diffusion of boron in bulk molybdenum
functional: RPBE
remark: the same calculation in r2SCAN missed its lab check
ΔE_sub of B relative to the most stable B state there: 0.39 eV
ΔE(B_i) relative to the most stable B state there: 0.00 eV